Calculated properties

RPBE run on fcc Yb (Fm-3m, No. 225), (001) surface plane, 16.1 Å film (remark: doubtful: it includes the strain energy of another functional's geometry) finished: surface energy σ = 0.44 J/m^2
PBE run on orthorhombic TaNbWC3 (Imm2, No. 44), (010) surface plane, 8.9 Å film finished: surface energy σ = 1.42 J/m^2
PBEsol run on orthorhombic MoFe2B4 (Immm, No. 71), Nb substituting for Mo, 1 in 5 finished: ΔE_sub = -0.79 eV
LDA run on orthorhombic SnSiO4 (Cmmm, No. 65), Bi substituting for Sn, under +2% of biaxial strain in the (001) plane ({001} on the underlying tetragonal axes), 1 in 4 (remark: doubtful) finished: total magnetization of the cell = 0.245 μB, highest spin magnetic moment among all atomic sites = 0.051 μB